Simulation summary

Task: estimate the TASK on r2SCAN geometries result for Be-substituted 3C-SiC (F-43m) at a doping level of 1.5×10²¹ atoms/cm³ (3.12% of C lattice positions) (periodic doping, neutral charge state, lattice vectors held at pristine r2SCAN values, -42m symmetry at the dopant, SOC off) (remark: not checked against measurements; another form is close in energy, and other methods may prefer it; the valence band edge is ill-defined).
Answer: theoretical mean energy of the second-lowest majority-spin in-gap impurity band relative to the VBM 0.64 eV, theoretical lowest energy of the second-lowest majority-spin impurity band in the forbidden gap, measured from the valence-band maximum 0.49 eV, theoretical top of the second-lowest majority-spin impurity band in the gap above the valence band edge 0.83 eV, fractional occupancy of the second-lowest impurity band in the band gap, majority spin 100 %, localisation on Be of the next-to-lowest majority-spin impurity band in the gap 23 % and neighbor-atom character around Be of the second-lowest in-gap impurity band in the majority-spin channel 24 %

Task: estimate the HSE06 on r2SCAN geometries result for InGaZnO4 (R3m) with Te on 11.1% of the Ga sites (1.4×10²¹ cm⁻³) (crystal with Ga and Zn in separate layers, periodic array of neutral dopants, at the undoped r2SCAN lattice, site symmetry m, no spin-orbit coupling) (remark: not checked against measurements; another form is close in energy, and other methods may prefer it).
Answer: theoretical mean energy of the second-lowest majority-spin in-gap impurity band relative to the VBM 2.04 eV, theoretical lowest energy of the second-lowest majority-spin impurity band in the forbidden gap, measured from the valence-band maximum 2.00 eV, theoretical top of the second-lowest majority-spin impurity band in the gap above the valence band edge 2.08 eV, fractional occupancy of the second-lowest impurity band in the band gap, majority spin 100 %, localisation on Te of the next-to-lowest majority-spin impurity band in the gap 53 % and neighbor-atom character around Te of the second-lowest in-gap impurity band in the majority-spin channel 30 %

Task: estimate the LAK on r2SCAN geometries result for F-43m SiGe containing 3.7×10²⁰ cm⁻³ of Mn_Si defects (1.56% of Si sites) (ordered-alloy model without spin-orbit coupling, periodic arrangement of neutral dopant atoms, undoped bulk r2SCAN cell dimensions) (remark: not checked against measurements; the valence band edge is ill-defined).
Answer: theoretical mean energy of the second-lowest majority-spin in-gap impurity band relative to the VBM 0.44 eV, theoretical lowest energy of the second-lowest majority-spin impurity band in the forbidden gap, measured from the valence-band maximum 0.26 eV, theoretical top of the second-lowest majority-spin impurity band in the gap above the valence band edge 0.61 eV, fractional occupancy of the second-lowest impurity band in the band gap, majority spin 3 %, localisation on Mn of the next-to-lowest majority-spin impurity band in the gap 21 % and neighbor-atom character around Mn of the second-lowest in-gap impurity band in the majority-spin channel 31 %

Q: What does LAK on r2SCAN+rVV10 geometries give for 2H-MoSe2 (P63/mmc) with a substitutional Mn_Mo density of 6.7×10²⁰ cm⁻³ (4.17% of the Mo sublattice) (bulk vdW solid, neutral dopant array, undoped-host lattice parameters from r2SCAN+rVV10, site point group mm2, SOC off) (remark: not checked against measurements; another form is close in energy, and other methods may prefer it; the valence band edge is ill-defined)?
A: The theoretical mean energy of the second-lowest majority-spin in-gap impurity band relative to the VBM is 0.82 eV, the theoretical lowest energy of the second-lowest majority-spin impurity band in the forbidden gap, measured from the valence-band maximum is 0.58 eV, the theoretical top of the second-lowest majority-spin impurity band in the gap above the valence band edge is 1.06 eV, the fractional occupancy of the second-lowest impurity band in the band gap, majority spin is 0.0 %, the localisation on Mn of the next-to-lowest majority-spin impurity band in the gap is 24 % and the neighbor-atom character around Mn of the second-lowest in-gap impurity band in the majority-spin channel is 27 %.